DFT-PBEsol run on Cs2PoBrCl5 (I4mm) finished: mean electronic dielectric constant ε∞ = 3.402, n_avg (long-wavelength limit, mean over directions) = 1.845, signed birefringence (nε − nω) = 0.041